Simulation summary

Q: What does DFT (r2SCAN) give for K$_{2}$AgAcF$_{8}$ in P$\bar{1}$?
A: The E$_{form}$ is -2.92 eV/atom.

Q: What does r2SCAN+U+rVV10 give for CsTiVBr$_{6}$ in C2?
A: The E$_{form}$ is -1.48 eV/atom.

Task: estimate the DFT (r2SCAN) result for KPb$_{2}$NpO$_{6}$ in C2/m.
Answer: E$_{form}$ -2.04 eV/atom

Task: estimate the DFT (r2SCAN) result for Sc$_{2}$Au$_{2}$Zn$_{3}$ in C2/m.
Answer: E$_{form}$ -0.57 eV/atom

Task: estimate the r2SCAN+rVV10 result for CaEuSb in I4/mmm.
Answer: E$_{form}$ -1.11 eV/atom

Q: What does r2SCAN+rVV10 give for La$_{2}$U$_{2}$Se$_{9}$ in Pmma?
A: The E$_{form}$ is -1.67 eV/atom.

Task: estimate the DFT (r2SCAN) result for VAl5 in P6322.
Answer: E$_{form}$ -0.17 eV/atom

Q: What does r2SCAN+rVV10 give for RbKSnCl$_{4}$ in I4mm?
A: The E$_{form}$ is -1.77 eV/atom.

Task: estimate the DFT (r2SCAN) result for Au$_{3}$Ga$_{2}$ in Pnma.
Answer: E$_{form}$ -0.19 eV/atom

Task: estimate the r2SCAN+U+rVV10 result for Ga$_{2}$VBr$_{2}$Cl$_{6}$ in P$\bar{3}$.
Answer: E$_{form}$ -1.26 eV/atom

Q: What does DFT (r2SCAN) give for V2CrAs4 in C2/m?
A: The E$_{form}$ is -0.37 eV/atom.

Q: What does DFT (r2SCAN) give for Co$_{2}$IrAl$_{4}$ in R$\bar{3}$m?
A: The E$_{form}$ is -0.55 eV/atom.

Q: What does DFT (r2SCAN) give for HgPdF5 in C2/c?
A: The E$_{form}$ is -1.51 eV/atom.

Task: estimate the DFT (r2SCAN) result for La2TaVN5 in P21.
Answer: E$_{form}$ -1.47 eV/atom

Q: What does DFT (r2SCAN) give for Y$_{2}$Ru$_{3}$Rh in R$\bar{3}$m?
A: The E$_{form}$ is -0.42 eV/atom.

Q: What does DFT (r2SCAN) give for CaMg$_{2}$Ga in P4/nmm?
A: The E$_{form}$ is -0.26 eV/atom.

Q: What does DFT (r2SCAN) give for Ca$_{2}$BeGe$_{2}$O$_{7}$ in P$\bar{4}$2$_{1}$m?
A: The E$_{form}$ is -2.61 eV/atom.

Task: estimate the r2SCAN+rVV10 result for UPb₂Cs₃S₆ in C2/m.
Answer: E$_{form}$ -1.35 eV/atom

Q: What does DFT (r2SCAN) give for Fe$_{4}$Ni$_{5}$Zn in Pmmm?
A: The E$_{form}$ is -0.11 eV/atom.

Q: What does r2SCAN+rVV10 give for YGeBi in Cmcm?
A: The E$_{form}$ is -0.68 eV/atom.

Task: estimate the DFT (r2SCAN) result for Li$_{6}$Pt$_{2}$O$_{7}$ in P$\bar{1}$.
Answer: E$_{form}$ -1.54 eV/atom

Task: estimate the DFT (r2SCAN) result for Sc6MnGa5 in Immm.
Answer: E$_{form}$ -0.55 eV/atom

Q: What does r2SCAN+rVV10 give for ordered CsCeTe$_{0.5}$S$_{1.5}$ in P3m1?
A: The E$_{form}$ is -2.00 eV/atom.

Task: estimate the r2SCAN+rVV10 result for C9H18N4O5 in P21.
Answer: E$_{form}$ -0.46 eV/atom

Task: estimate the r2SCAN+rVV10 result for CaN$_{2}$Cl$_{2}$ in C2/m.
Answer: E$_{form}$ -1.68 eV/atom

Task: estimate the DFT (r2SCAN) result for TaScSi₂O₈ in I-4m2.
Answer: E$_{form}$ -3.22 eV/atom

Q: What does DFT (r2SCAN) give for MnRh3H4 in Pm-3m?
A: The E$_{form}$ is -0.14 eV/atom.

Task: estimate the r2SCAN+U result for LaCrRuO6 in P-1.
Answer: E$_{form}$ -2.26 eV/atom

Task: estimate the DFT (r2SCAN) result for Ag$_{4}$Au$_{2}$In$_{3}$ in P$\bar{1}$.
Answer: E$_{form}$ -0.10 eV/atom

Task: estimate the DFT (r2SCAN) result for VFeAl in I4mm.
Answer: E$_{form}$ -0.20 eV/atom

Task: estimate the DFT (r2SCAN) result for La$_{5}$Rh$_{2}$Pt$_{2}$ in Cmce.
Answer: E$_{form}$ -0.92 eV/atom

Q: What does DFT (r2SCAN) give for La$_{2}$Ir$_{4}$AuSn$_{3}$ in P$\bar{4}$m2?
A: The E$_{form}$ is -0.58 eV/atom.